Calculations on CoSi2 [Fm-3m] (fluorite-type structure, in tension along [211], other stresses relaxed) with DFT-r2SCAN (remark: past the first instability in r2SCAN) yield a length of the most stretched Si–Si bond at 10% tensile strain of 3.066 Å, a length of the most stretched Si–Si bond at 11.2% tensile strain of 3.123 Å, a length of the most stretched Si–Si bond at 11.9% tensile strain of 3.142 Å, a length of the most stretched Si–Si bond at 12.5% tensile strain of 3.159 Å, a length of the most stretched Si–Si bond at 13.8% tensile strain of 3.205 Å and a length of the most stretched Si–Si bond at 15% tensile strain of 3.237 Å.